{"formula": "Al2Y4O", "sg": "I4/mmm, #139", "xc": "DFT (PBEsol)", "intrinsic (phonon-limited) resistivity along the easy transport direction at 300 K [μΩ cm]": 78.81, "electrical resistivity anisotropy ratio (max/min)": 1.18, "ρph(77 K) from Ziman's resistivity formula [μΩ cm]": 15.20, "phonon-limited TCR at 300 K [% per K]": 0.359, "electron momentum relaxation time at 300 K (Drude model) [fs]": 11.8, "DFT-PBEsol intraband plasma frequency [eV]": 2.17}
{"formula": "niobium(III) oxide (Nb2O3)", "sg": "C2/c, #15", "xc": "r2SCAN meta-GGA", "intrinsic (phonon-limited) resistivity along the easy transport direction at 300 K [μΩ cm]": 33.59}
{"formula": "Tc2VSi", "sg": "Fm-3m, #225", "xc": "r2SCAN meta-GGA", "intrinsic (phonon-limited) resistivity along the easy transport direction at 300 K [μΩ cm]": 11.77}
{"formula": "Y2Rh2Ge", "sg": "C2/c", "xc": "r2SCAN meta-GGA", "intrinsic (phonon-limited) resistivity along the easy transport direction at 300 K [μΩ cm]": 59.89}
{"formula": "IrNiTb2", "sg": "P21/m, #11", "xc": "r2SCAN meta-GGA", "intrinsic (phonon-limited) resistivity along the easy transport direction at 300 K [μΩ cm]": 22.61}
{"formula": "Zr6Tc5Au", "sg": "P-3m1", "xc": "DFT (PBEsol)", "intrinsic (phonon-limited) resistivity along the easy transport direction at 300 K [μΩ cm]": 18.61, "electrical resistivity anisotropy ratio (max/min)": 1.24, "ρph(77 K) from Ziman's resistivity formula [μΩ cm]": 2.76, "phonon-limited TCR at 300 K [% per K]": 0.366, "electron momentum relaxation time at 300 K (Drude model) [fs]": 13.3, "DFT-PBEsol intraband plasma frequency [eV]": 4.30}
{"formula": "Ru2HoSiC", "sg": "Cmcm, #63", "xc": "DFT (PBEsol)", "intrinsic (phonon-limited) resistivity along the easy transport direction at 300 K [μΩ cm]": 27.81, "electrical resistivity anisotropy ratio (max/min)": 1.87, "ρph(77 K) from Ziman's resistivity formula [μΩ cm]": 4.89, "phonon-limited TCR at 300 K [% per K]": 0.392, "electron momentum relaxation time at 300 K (Drude model) [fs]": 11.4, "DFT-PBEsol intraband plasma frequency [eV]": 3.41}
{"formula": "Cd7Li5", "sg": "C2/m, #12", "xc": "r2SCAN meta-GGA", "intrinsic (phonon-limited) resistivity along the easy transport direction at 300 K [μΩ cm]": 11.87}
{"formula": "Cu4Nd3Si4", "sg": "Immm, #71", "xc": "r2SCAN meta-GGA", "intrinsic (phonon-limited) resistivity along the easy transport direction at 300 K [μΩ cm]": 23.78}
{"formula": "Mn2La2RbO7", "sg": "I4/mmm, #139", "xc": "DFT (PBEsol)", "intrinsic (phonon-limited) resistivity along the easy transport direction at 300 K [μΩ cm]": 150.33, "average phonon-limited current spin polarization [%]": 100, "absolute value of the average spin polarisation of the phonon-limited current [%]": 100, "maximum spin polarization of the phonon-limited current over all directions [%]": 100}
{"formula": "Co3Fe13", "sg": "Pm-3m, #221", "xc": "DFT (PBEsol)", "intrinsic (phonon-limited) resistivity along the easy transport direction at 300 K [μΩ cm]": 8.20, "average phonon-limited current spin polarization [%]": 48, "absolute value of the average spin polarisation of the phonon-limited current [%]": 48, "maximum spin polarization of the phonon-limited current over all directions [%]": 48}
{"formula": "Be2Ni", "sg": "Fddd, #70", "xc": "DFT (PBEsol)", "intrinsic (phonon-limited) resistivity along the easy transport direction at 300 K [μΩ cm]": 8.47, "electrical resistivity anisotropy ratio (max/min)": 2.39, "ρph(77 K) from Ziman's resistivity formula [μΩ cm]": 0.92, "phonon-limited TCR at 300 K [% per K]": 0.456, "electron momentum relaxation time at 300 K (Drude model) [fs]": 18.3, "DFT-PBEsol intraband plasma frequency [eV]": 5.03}
{"formula": "PdSr3Na2", "sg": "Cmmm, #65", "xc": "r2SCAN meta-GGA", "intrinsic (phonon-limited) resistivity along the easy transport direction at 300 K [μΩ cm]": 13.70}
{"formula": "GaMg2", "sg": "P-62c, #190", "xc": "r2SCAN meta-GGA", "intrinsic (phonon-limited) resistivity along the easy transport direction at 300 K [μΩ cm]": 27.18}
{"formula": "Al2Mo3Si4", "sg": "C222, #21", "xc": "r2SCAN meta-GGA", "intrinsic (phonon-limited) resistivity along the easy transport direction at 300 K [μΩ cm]": 34.51, "electrical resistivity anisotropy ratio (max/min)": 3.99, "Ziman resistivity ρe-ph at T = 77 K (r²SCAN) [μΩ cm]": 4.86, "phonon-limited (1/ρ)(dρ/dT) at T = 300 K from r2SCAN [% per K]": 0.411, "τ_Drude (300 K, r2SCAN) [fs]": 13.9, "ħω_p (r²SCAN) [eV]": 2.43}
{"formula": "Ti5N2", "sg": "C2/c, #15", "xc": "r2SCAN meta-GGA", "intrinsic (phonon-limited) resistivity along the easy transport direction at 300 K [μΩ cm]": 66.74}